First-principles data

rocksalt MgO, Na–B complex (NaMg–BMg), charge +1, spin 1/2, about C1 symmetry, nucleus: Mg with 6 O at 2.02 to 2.15 Å, 2.02 Å from the atom with the most spin by PBEsol on HSE06 geometries (remark: the isotropic part lacks core polarization) => isotropic hyperfine constant a(²⁵Mg) 2.50 MHz, anisotropic ²⁵Mg hyperfine coupling constant b (A∥ = a + 2b) -0.19 MHz